Computed values

## PdSnAs in P21/c, monoclinic
r2SCAN+rVV10 results
shear modulus: 40 GPa
Young's modulus: 107 GPa

## C5H9ON in P21/c, monoclinic
r2SCAN+rVV10 results
shear modulus: 7 GPa
Young's modulus: 19 GPa

## Zr5O2 in C2/c, monoclinic
r2SCAN meta-GGA results
magnetic moment: 0.00 μB per atom

## Ta3Os2 in Cmm2, orthorhombic, (111) slab
r2SCAN meta-GGA results
surface energy: 3.09 J/m²